{"formula": "CaMg5Ag2(010)", "sg": "Immm", "case": "13.0 Å slab", "xc": "DFT-PBEsol", "N(E) within ~0.2 eV of EF [states/eV per atom]": 0.551}
{"formula": "LaPtAuAl2", "case": "(100) film, about 9 Å thick (on the ordered crystal's own axes), with Cd for the outermost Al", "xc": "WC", "N(E) within ~0.2 eV of EF [states/eV per atom]": 0.650}
{"formula": "HfZrMoIr", "sg": "F-43m", "xc": "DFT-r2SCAN", "N(E) within ~0.2 eV of EF [states/eV per atom]": 0.822, "average Fermi velocity [10⁵ m/s]": 4.046}
{"formula": "W3MoC4", "sg": "P-6m2", "case": "(11-20) surface, 4.3 Å film", "xc": "DFT-HSE06", "N(E) within ~0.2 eV of EF [states/eV per atom]": 0.520}
{"formula": "Hf2CrN3(001)", "sg": "I4/mmm", "case": "19.7 Å slab", "xc": "DFT-PBEsol", "N(E) within ~0.2 eV of EF [states/eV per atom]": 0.358, "spin polarization near EF [%]": 6.38, "largest on-site spin moment [μB]": 2.335}
{"formula": "Nb2CSb", "sg": "R-3m", "xc": "DFT-HSE06", "N(E) within ~0.2 eV of EF [states/eV per atom]": 0.582, "average Fermi velocity [10⁵ m/s]": 4.954}
{"formula": "RhNiCu4(110)", "sg": "P4/mmm", "case": "3.6 Å slab", "xc": "DFT-r2SCAN", "remark": "doubtful", "N(E) within ~0.2 eV of EF [states/eV per atom]": 0.697}
{"formula": "Pt(110)", "sg": "I4/mmm", "case": "16.6 Å slab", "xc": "r²SCAN+SOC", "N(E) within ~0.2 eV of EF [states/eV per atom]": 1.145}
{"formula": "La3Rh2PtSn3", "sg": "P-62m", "xc": "r²SCAN+SOC", "N(E) within ~0.2 eV of EF [states/eV per atom]": 0.554}
{"formula": "La2AsSe(001)", "sg": "I4_1/amd", "case": "6.1 Å slab", "xc": "DFT-PBEsol", "N(E) within ~0.2 eV of EF [states/eV per atom]": 0.506}
{"formula": "WTi2O6", "case": "(10-10) film, about 13 Å thick (on the ordered crystal's own axes)", "xc": "LDA+U", "N(E) within ~0.2 eV of EF [states/eV per atom]": 0.549, "largest on-site spin moment [μB]": 0.002}
{"formula": "Pd4As", "sg": "P-421c", "case": "(001) surface, 5.7 Å film", "xc": "r²SCAN+SOC", "N(E) within ~0.2 eV of EF [states/eV per atom]": 0.548}
{"formula": "V2MoO6(100)", "sg": "P4_2/mnm", "case": "4.7 Å slab", "xc": "DFT-PBEsol", "N(E) within ~0.2 eV of EF [states/eV per atom]": 0.400}
{"formula": "RuCo2Ag", "sg": "P3m1", "case": "(11-20) surface, 7.9 Å film", "xc": "DFT (LDA)", "N(E) within ~0.2 eV of EF [states/eV per atom]": 1.287, "spin polarization near EF [%]": -23.57, "largest on-site spin moment [μB]": 1.843}
{"formula": "CaY2Au2CuIn3(110)", "sg": "Amm2", "case": "7.1 Å slab", "xc": "HISS", "remark": "doubtful", "N(E) within ~0.2 eV of EF [states/eV per atom]": 0.418}
{"formula": "Y5SnS4(110)", "sg": "I4/m", "case": "12.5 Å slab", "xc": "DFT-r2SCAN", "N(E) within ~0.2 eV of EF [states/eV per atom]": 0.410}
{"formula": "LaAu2Ag2", "sg": "I4/mmm", "case": "(100) surface, 8.0 Å film", "xc": "r²SCAN+SOC", "remark": "doubtful", "N(E) within ~0.2 eV of EF [states/eV per atom]": 0.448}
{"formula": "Sc4AgZn(110)", "sg": "P4/mmm", "case": "9.2 Å slab", "xc": "DFT-r2SCAN", "N(E) within ~0.2 eV of EF [states/eV per atom]": 1.218}
{"formula": "Rh5Al(010)", "sg": "Cmmm", "case": "11.4 Å slab", "xc": "BEEF-vdW", "N(E) within ~0.2 eV of EF [states/eV per atom]": 1.178}
{"formula": "LaZrTe3", "sg": "C2/m", "xc": "DFT-r2SCAN", "N(E) within ~0.2 eV of EF [states/eV per atom]": 0.632}
{"formula": "Pd3Te2(110)", "sg": "Cmcm", "case": "3.7 Å slab", "xc": "DFT (LDA)", "remark": "doubtful", "N(E) within ~0.2 eV of EF [states/eV per atom]": 0.594}
{"formula": "Ti2Fe3Pt4(001)", "sg": "C2/m", "case": "7.7 Å slab", "xc": "HISS", "N(E) within ~0.2 eV of EF [states/eV per atom]": 0.335, "spin polarization near EF [%]": -1.28, "largest on-site spin moment [μB]": 3.574}
{"formula": "SrIrNiZn", "case": "(11-20) film, about 8 Å thick, with Ru for the outermost Ir", "xc": "DFT-PBEsol", "N(E) within ~0.2 eV of EF [states/eV per atom]": 0.875, "spin polarization near EF [%]": -22.59, "largest on-site spin moment [μB]": 0.438}
{"formula": "RuRh3(0001)", "sg": "P6_3/mmc", "case": "8.6 Å slab", "xc": "SG4", "N(E) within ~0.2 eV of EF [states/eV per atom]": 1.481}